Simulation summary

| crystal | case | functional | remark | A_iso(¹¹⁵In) [MHz] | ¹¹⁵In hyperfine coupling tensor principal component (smallest in magnitude) [MHz] | A_mid(¹¹⁵In) (hyperfine principal value of intermediate magnitude) [MHz] | strongest principal hyperfine coupling to the indium-115 nucleus [MHz] |
|---|---|---|---|---|---|---|---|
| low-density a-InGaZnO4 (ρ = 4.75 g/cm³) | In atom (neighbours O at 2.05, 2.09, 2.13 and 2.14 Å; nearest metal Ga at 3.24 Å; 2.21 Å from the defect) at an O vacancy (charge +1; the missing O was bonded to 1 In and 2 Ga; nearest metals Ga at 1.9 Å, In at 2.2 Å, Ga at 2.6 Å, Zn at 3.2 Å and Zn at 3.3 Å) | r2SCAN | not checked against measurements; a learned potential made the glass; this method's Ga and In couplings were 30 to 70% too small in two measured radicals; the isotropic part lacks core polarization; this form is never the stable one in HSE06 | 1004 | 968 | 971 | 1073 |